Formula; Case; Theory; Remark; Result
a-SiO2 (4.1 OH/nm²); "bis(ethylcyclopentadienyl)ruthenium adsorbed on a full inhibitor layer of (dimethylamino)trimethylsilane (bound by SiMe3(NMe2) + H* → SiC3H9* + C2H7N; 2.8 per nm²), 1.45 nm² cell"; transition-state theory on rev-vdW-DF2//r2SCAN+rVV10; "not checked against measurements; one patch of a glass that a learned potential made; the slab has a lower form; with estimated vibrations"; decadic logarithm of the molecular desorption rate constant in s⁻¹ at 150 °C 12.9
bare Ru(0001); "tetrakis(ethylmethylamido)hafnium adsorbed on a full inhibitor layer of butanethiol (bound by BuSH → C4H9S* + ½ H2; 5.7 per nm²), less one molecule per cell,, 1.57 nm² cell"; transition-state theory on optB88-vdW//r2SCAN+rVV10; "not checked against measurements; with estimated vibrations"; "decadic logarithm of the molecular desorption rate constant in s⁻¹ at 150 °C 9.7; decadic logarithm of the molecular desorption rate constant in s⁻¹ at 250 °C 11.8"
amorphous Si3N4 with 4.3 NH2 and 4.3 NH per 100 Å² of surface; "(cyclopentadienyl)tris(dimethylamido)hafnium adsorbed on a full inhibitor layer of benzenethiol (bound by PhSH + NH2* → C6H5S* + NH3; 3.4 per nm²), 1.16 nm² cell"; transition-state theory on optB88-vdW//r2SCAN+rVV10; "not checked against measurements; one patch of a glass that a learned potential made; the slab has a lower form; with estimated vibrations"; "decadic logarithm of the molecular desorption rate constant in s⁻¹ at 150 °C 8.6; decadic logarithm of the molecular desorption rate constant in s⁻¹ at 250 °C 10.6; decadic logarithm of the molecular desorption rate constant in s⁻¹ at 350 °C 12.0"
bare W(110) surface; "bis(ethylbenzene)molybdenum adsorbed on a full inhibitor layer of acetic acid (bound by AcOH → C2H3O2* + ½ H2; 7.4 per nm²), less one molecule per cell,, 1.48 nm² cell"; transition-state theory on optB88-vdW//r2SCAN+rVV10; "not checked against measurements; with estimated vibrations"; "decadic logarithm of the molecular desorption rate constant in s⁻¹ at 150 °C 10.3; decadic logarithm of the molecular desorption rate constant in s⁻¹ at 250 °C 11.8; decadic logarithm of the molecular desorption rate constant in s⁻¹ at 350 °C 12.9"